Computed values

Calculations on In2TiZr3C2 (P3m1) with AM05 yield a density of states within about 0.2 eV of the Fermi level of 0.297 states/eV per atom. With DFT (r2SCAN), we obtain for Al2Ni5Mg (I4/mmm) a density of states within about 0.2 eV of the Fermi level of 0.580 states/eV per atom. With DFT (r2SCAN), we obtain for La2NiCuGe2 (P-6m2) (remark: doubtful: the average over energy may be far from the value at the Fermi level itself, and can even change the other way) a density of states within about 0.2 eV of the Fermi level of 0.555 states/eV per atom. Calculations on Fr2AgCl6 (Fm-3m) (at 3 GPa) with DFT (PBEsol) yield a density of states within about 0.2 eV of the Fermi level of 0.329 states/eV per atom. With AM05, we obtain for AgLaPt2Al2 (P-3m1) a density of states within about 0.2 eV of the Fermi level of 0.528 states/eV per atom. With vdW-DF2, we obtain for Pd3Zn (P6_3/mmc) (fixed MnPd3 cell) a density of states within about 0.2 eV of the Fermi level of 0.963 states/eV per atom. Calculations on Ga2Co2Ge (P-3m1) (-2% isotropic strain within the (0001) plane) with BLYP yield a density of states within about 0.2 eV of the Fermi level of 0.591 states/eV per atom. Calculations on Pd3Y2Mg (P4/mmm) with hybrid DFT (HSE06) (remark: doubtful: the k-mesh, or the interpolation on it, may be too coarse) yield a density of states within about 0.2 eV of the Fermi level of 0.415 states/eV per atom.